First-principles data

Calculations on CsCl-type MnNi (under biaxial strain of -0.5% in the (001) plane) with DFT (LDA) yield an orbital moment of the most magnetic element of 0.014 μB, an energy relative to the unstrained cell of 0.104 meV/atom and a mean in-plane stress, positive in tension of -0.360 GPa.
Calculations on MnCoFe2 [P4/mmm] with DFT (LDA) yield an orbital moment of the most magnetic element of 0.057 μB.